Computed values

With PBE+D3(BJ), we obtain for a 2D form of Ni2SeTe (R3m) (3 layers) an energy of cleavage of 0.81 J/m².
With MACE-MPA-0 (machine-learned potential), we obtain for Ba2TaSnO6 (Fm-3m) a formation enthalpy of -2.69 eV per atom.